## Zn on Al in LAU-type silica with 0 Ge
PBE-D4 results
binding of CO: 71.8 kJ/mol
binding of CO2: 60.8 kJ/mol
density: 1.98 g/cm³
largest sphere that passes: 3.0 Å